Calculated properties

Within RPBE//rev-vdW-DF2, the reaction Ru(C2H5)Cp(CO)2* → Ru(C2H4)Cp(CO)2* + H* on Ru(0001) precovered with 10.1 O per nm² (slab area 1.59 × 10⁻¹⁴ cm² per cell) (remark: it binds differently on the clean surface; the top lies below the separated reactants or products) is found to have a coverage-induced shift of the transition-state energy from its clean-surface value, both relative to the gas phase of 0.23 eV.